Calculated properties

AgAu [P4/mmm]
functional: PW91
remark: doubtful: it includes the strain energy of another functional's geometry
energy of mixing from Au and Ag in the Fm-3m structure: -62.16 meV/atom